Ba2CuNiO4 [C2/m], -1% biaxial strain in the (001) plane by SevenNet-l3i5+D3(BJ) (machine-learned potential) (remark: without LO-TO splitting) → top optical phonon 564 cm-1
CaNi2P2 [I4/mmm] by DFT-PBEsol → elastic constant C33 235.4 GPa, elastic constant C44 95.79 GPa, Poisson's ratio (Hill average) 0.241, longitudinal speed of sound in a polycrystal 6.757 km/s, transverse speed of sound in a polycrystal 3.945 km/s, elastic Debye temperature 542.5 K